Task: estimate the r2SCAN result for V2Co10PdPt3 in Pmm2.
Answer: largest atom-resolved magnetic moment 2.11 μB, volume magnetization μ_0M 0.89 T and magnitude of the spin polarisation of the Fermi-level density of states 38 %

Task: estimate the r2SCAN result for Gd2ReC2 in Pnma.
Answer: mass density 10.22 g cm⁻³, cohesive energy per atom 6.64 eV per atom and total DOS at the Fermi energy 0.19 per eV per atom

Q: What does HSE06 give for triclinic Au2Br6ClRb in No. 2?
A: The calculated minimum direct band gap is 1.71 eV.

Q: What does r²SCAN+rVV10 give for cubic Cl6Cs2Pb in No. 225?
A: The mass density is 4.09 g cm⁻³, the formation energy ΔE_cp relative to the most competing phases is -67 meV per atom and the cohesive energy per atom is 3.08 eV per atom.

Task: estimate the r2SCAN result for monoclinic AsBiPoS2 in No. 14.
Answer: net magnetization 0.00 μB per atom

Q: What does r²SCAN+U give for rhombohedral CoO in No. 166?
A: The formation energy is -0.92 eV per atom.
As measured, CoO (cubic, Fm-3m) has a formation enthalpy of -239.3 kJ/mol (298 K).

Task: estimate the r2SCAN result for NaCuS in P63/mmc.
Answer: high-frequency dielectric constant ε_∞ (r2SCAN) 6.25

Q: What does r2SCAN give for hexagonal LiN3Si2 in No. 169?
A: The volume per atom is 9.5 Å3/atom.